A neutral Zr$_{i}$ center in tetragonal Zr$_8$C$_4$O (P$\bar{4}$m2) (26-atom cell, from the pure elements) was studied in SevenNet-l3i5 (machine-learned potential), where its formation energy equals 5.49 eV.

orthorhombic Co$_2$Ge (Pnma) was studied in DFT (r2SCAN), where its formation energy from the elements equals -0.01 eV per atom.

The (10-10) surface of CuAuO2 (P63/mmc) (7.7 Å film) was studied in r²SCAN+D4 (remark: doubtful: it includes the strain energy of another functional's geometry), where its specific surface energy equals 0.83 J/m2.

LaNb2Al4 (I4/mmm) was studied in DFT (LDA), where its DOS within ~0.4 eV of E$_F$ equals 0.730 states/eV per atom.

A Ga$_{Al}$ center (site 4 of 4) in tetragonal TiAg$_2$Al$_9$ (P4/mmm) (5.56% Ga) was studied in DFT (LDA), where its DOS within ~0.4 eV of E$_F$ equals 0.399 states/eV per atom.

The (010) surface of Cd2Hg3S3Se2 (Imm2) (6.3 Å film) was studied in DFT-PBEsol, where its ionisation energy equals 5.40 eV.

Within DFT (r2SCAN), a Pb$_{Mg}$ center in orthorhombic MgSc$_3$Au$_2$ (Pmc2$_1$) (1 in 4) is found to have a lattice parameter along the a axis of 4.686 Å, a b-axis lattice constant of 8.416 Å, a c of 6.396 Å, a ⟨d$_{NN}$⟩ (dopant site, 13-fold coordination) of 3.233 Å and a ΔV$_{atom}$/V$_{atom}$ of 0.925 %.

Within vdW-DF2, Ti substituting for Ta in CuTa2O6 (Imm2) (1 in 8) is found to have a net spin magnetisation per cell of 3 μ_B and a maximum spin magnetic moment on a single atom of 0.578 μ_B.

Within DFT (r2SCAN), a neutral Ta-on-Mo antisite (next to 3 Mo, 2 Ta and 3 W) in Ta4W3Mo4 (C2/m) (44-atom cell) is found to have an average nearest-neighbor outward relaxation at the defect site of 0.023 Å and a maximum displacement of a host atom from its unrelaxed position of 0.032 Å.

Within HISS, the (100) surface of InAl2P2As (I-4m2) (6.0 Å film) is found to have a calculated direct band gap of 1.541 eV.

Cs2KMoBrCl5 (I4mm) was studied in hybrid DFT (HSE06), where its magnetic moment per atom equals 0.30 μ_B/atom.

A neutral V$_{N}$ center (next to 2 Sc and 4 Zr) in rhombohedral Sc$_3$Zr$_5$N$_8$ (R$\bar{3}$m) (32-atom cell) was studied in hybrid DFT (HSE06), where its DOS within ~0.4 eV of E$_F$ equals 0.207 states/eV per atom.

Within hybrid DFT (HSE06), the (0 1 0) face of monoclinic ordered LiBr$_{0.5}$I$_{0.5}$ (Cm) (6.5 Å film) is found to have a specific surface energy of 0.15 J/m2.

Within OFR2, a Si$_{In}$ center in D019 Ti$_3$In (1 in 6) is found to have a substitution energy E$_{sub}$ of -1.03 eV.

An As$_{Se}$ center (site 3 of 3) in monoclinic ordered GaTe$_{0.125}$Se$_{0.375}$S$_{0.5}$ (Cm) (16.7% As) was studied in r²SCAN+D3(BJ), where its lattice parameter along the a axis equals 32.06 Å, its b-axis lattice constant equals 3.735 Å, its c equals 6.451 Å, its ⟨d$_{NN}$⟩ (dopant site, 3-fold coordination) equals 2.380 Å and its ΔV$_{atom}$/V$_{atom}$ equals -1.151 %.

Within HSE06+D3(BJ), a neutral Hf vacancy (site 2 of 3) in Hf3ZrS6Se2 (P3m1) (48-atom cell) is found to have a calculated largest gap near E$_F$ of 1.245 eV and a calculated energy gap between occupied and unoccupied states of 1.245 eV.

Within DFT-PBEsol, a neutral La$_{i}$ center in tetragonal LaRuCoB$_2$ (I$\bar{4}$m2) (25-atom cell, from the pure elements) is found to have a formation energy of 3.80 eV.

Within DFT-PBEsol, rhombohedral Ba$_2$SrReO$_6$ (R$\bar{3}$) (remark: doubtful: the moment doesn't fit the electron count, so bands are partly filled on this k-mesh) is found to have a DOS within ~0.4 eV of E$_F$ of 0.482 states/eV per atom, a spin polarization near the Fermi level of 19.58 % and a maximum spin magnetic moment on a single atom of 0.224 μ_B.

Within DFT (r2SCAN), a Pb$_{Ag}$ center (next to 10 Ag and 2 Sn) in tetragonal Ag$_8$Sn (I4/mmm) (1 in 24) is found to have a substitution energy E$_{sub}$ of 0.64 eV.

Within r²SCAN+rVV10, a Cu$_{Fe}$ center in tetragonal FeGa$_3$ (P4$_2$/mnm) (1 in 8) (remark: doubtful) is found to have a net spin magnetisation per cell of 2.999 μ_B and a maximum spin magnetic moment on a single atom of 0.945 μ_B.

Within vdW-DF-cx, a neutral Na$_{Ag}$ center in tetragonal Na$_2$AgPO$_4$ (I$\bar{4}$2m) (32-atom cell, from the pure elements) (remark: doubtful: it includes the strain energy of another functional's geometry) is found to have a formation energy of -3.06 eV.

The (11$\bar{2}$0) face of trigonal Cs$_3$Cl$_2$Br (P$\bar{3}$m1) (12.4 Å film) was studied in rMGGAC, where its calculated energy band gap equals 5.12 eV.

A Zr$_{Ca}$ center in tetragonal ordered Sr$_{0.5}$Ca$_{0.5}$Si$_2$ (I$\bar{4}$m2) (1 in 5) was studied in DFT (r2SCAN), where its lattice parameter along the a axis equals 4.340 Å, its c equals 13.53 Å, its ⟨d$_{NN}$⟩ (dopant site, 12-fold coordination) equals 3.140 Å and its ΔV$_{atom}$/V$_{atom}$ equals -1.768 %.

A Co$_{Cu}$ center in rhombohedral Sc$_4$Rh$_2$AuCu (R$\bar{3}$m) (1 in 4) was studied in EV93, where its DOS within ~0.4 eV of E$_F$ equals 0.643 states/eV per atom.

orthorhombic GdPd$_2$Si$_2$ (Fmmm) was studied in hybrid DFT (HSE06), where its DOS within ~0.4 eV of E$_F$ equals 0.376 states/eV per atom, its spin polarization near the Fermi level equals -5.72 % and its maximum spin magnetic moment on a single atom equals 7.112 μ_B.

monoclinic Zr$_2$SnTiTe$_8$ (C2/m) was studied in HSE06+D3(BJ), where its DOS within ~0.4 eV of E$_F$ equals 0.247 states/eV per atom.

Within DFT-PBEsol, cubic Zr$_2$MoCu (Fm$\bar{3}$m) is found to have a DOS within ~0.4 eV of E$_F$ of 0.719 states/eV per atom.

Within DFT-PBEsol, trigonal Nb$_2$W$_3$Mo$_4$ (P$\bar{3}$m1) is found to have a DOS within ~0.2 eV of E$_F$ of 0.496 states/eV per atom, an arithmetic mean of the Voigt and Reuss shear moduli of 123.1 GPa, a VRH Young's modulus of 321.1 GPa, an elastic tensor component C$_{11}$ of 432.6 GPa, an elastic tensor component C$_{12}$ of 186.4 GPa and an elastic tensor component C$_{13}$ of 206.8 GPa.

A neutral V$_{Sc}$ center (site 2 of 4) in rhombohedral YScN$_2$ (R3m) (48-atom cell, from the pure elements) was studied in DFT (LDA) (remark: doubtful: it includes the strain energy of another functional's geometry), where its formation energy equals 9.84 eV.

Within HISS, the (10$\bar{1}$0) face of trigonal RhGe$_4$ (P3$_1$21) (8.9 Å film) is found to have a calculated energy band gap of 0.00 eV. Measurements on bulk RhGe4 (hexagonal, P3121) find a band gap of 0 eV (a metal, no gap).

Within hybrid DFT (HSE06), tetragonal CaTiIr$_2$Ge (I$\bar{4}$m2) is found to have a DOS within ~0.4 eV of E$_F$ of 0.485 states/eV per atom.

Within DFT-PBEsol, La2FePdO6 (R-3) (remark: not the ground state; without LO-TO splitting) is found to have a top zone-centre optical mode of 553 cm-1.